Calculated properties

V2NiPd6 [Fmmm] was studied in r2SCAN meta-GGA, where its worst-axis ρ0λ equals 15.2 ×10⁻¹⁶ Ω m² and its spin polarization of the current equals -32 %.
LiBa2Ag3Sb4 [P-4m2] was studied in r2SCAN+rVV10, where its worst-axis ρ0λ equals 126 ×10⁻¹⁶ Ω m².
FeNi2Rh [I-4m2] was studied in r2SCAN meta-GGA, where its worst-axis ρ0λ equals 9.81 ×10⁻¹⁶ Ω m² and its spin polarization of the current equals 49 %.
Within r2SCAN meta-GGA, MgCu4ZnGa2 [P4/mmm] is found to have a worst-axis ρ0λ of 11.9 ×10⁻¹⁶ Ω m².
Within r2SCAN meta-GGA, Ba2Pd4AgSb3 [P-4m2] is found to have a worst-axis ρ0λ of 34.4 ×10⁻¹⁶ Ω m².
AgPd3Te6 [R3] was studied in r2SCAN+rVV10, where its worst-axis ρ0λ equals 26.3 ×10⁻¹⁶ Ω m².
Within r2SCAN meta-GGA, CaYPdCu [Amm2] is found to have a worst-axis ρ0λ of 21.6 ×10⁻¹⁶ Ω m².
Ta3V8Al [P3m1] was studied in r2SCAN meta-GGA, where its worst-axis ρ0λ equals 36.3 ×10⁻¹⁶ Ω m².
Within r2SCAN meta-GGA, Zr2As2TeS [Imm2] is found to have a worst-axis ρ0λ of 518 ×10⁻¹⁶ Ω m².
Within r2SCAN meta-GGA, nickel carbide (Ni3C) [P6_322] is found to have a worst-axis ρ0λ of 11.1 ×10⁻¹⁶ Ω m².
Ag4AuSe2 [Cc] was studied in r2SCAN meta-GGA, where its worst-axis ρ0λ equals 61.9 ×10⁻¹⁶ Ω m².
Within r2SCAN meta-GGA, NiAl [Pmmn] is found to have a worst-axis ρ0λ of 10.5 ×10⁻¹⁶ Ω m².
Within r2SCAN meta-GGA, Pd2RhGe [Fmmm] is found to have a worst-axis ρ0λ of 19.1 ×10⁻¹⁶ Ω m².
Ba2Au5Ge [Imm2] was studied in r2SCAN meta-GGA, where its worst-axis ρ0λ equals 65.5 ×10⁻¹⁶ Ω m².
Ti2Fe5GaB2 [P4/mbm] was studied in r2SCAN meta-GGA, where its worst-axis ρ0λ equals 26.1 ×10⁻¹⁶ Ω m² and its spin polarization of the current equals 46 %.
Mn2Pd4Cu3 [C2/m] was studied in r2SCAN meta-GGA, where its worst-axis ρ0λ equals 23.9 ×10⁻¹⁶ Ω m².
Within r2SCAN meta-GGA, hafnium tin carbide (Hf2SnC) [R3m] is found to have a worst-axis ρ0λ of 35.7 ×10⁻¹⁶ Ω m².
CaMgAuAl [C2/m] was studied in r2SCAN meta-GGA, where its worst-axis ρ0λ equals 25.2 ×10⁻¹⁶ Ω m².
ThPd2Ge2 [I4/mmm] was studied in r2SCAN meta-GGA, where its worst-axis ρ0λ equals 16.6 ×10⁻¹⁶ Ω m².
NbPd5Zn [P4/mmm] was studied in r2SCAN meta-GGA, where its worst-axis ρ0λ equals 40.3 ×10⁻¹⁶ Ω m².
Y4Ru2Cu [R-3m] was studied in r2SCAN meta-GGA, where its worst-axis ρ0λ equals 25.8 ×10⁻¹⁶ Ω m².
Fe3Pd12Zn [P4/mmm] was studied in r2SCAN meta-GGA, where its worst-axis ρ0λ equals 15.0 ×10⁻¹⁶ Ω m² and its spin polarization of the current equals 51 %.
La8AuGa2 [C2/m] was studied in r2SCAN meta-GGA, where its worst-axis ρ0λ equals 40.5 ×10⁻¹⁶ Ω m².
HfPd6Cu5 [Cmmm] was studied in r2SCAN meta-GGA, where its worst-axis ρ0λ equals 18.0 ×10⁻¹⁶ Ω m².